hydroxylated α-cristobalite SiO2(101) (single silanols, 4.9 OH/nm²), band of the symmetric C-H stretch of CH3 bonded to Si (3 modes per cell) at the reacting site before the step O-SiMe3* + Sn(NMe2)4 → O-Sn(NMe2)3* + SiMe3(NMe2) (earlier: SiMe3(NMe2) binds at O-H and loses NMe2 as HNMe2), 1.6 nm² cell by r2SCAN+rVV10 → average length of the stretching bonds 1.095 Å, bond-projected interatomic force constant in Cartesian coordinates 30.0 eV/Å²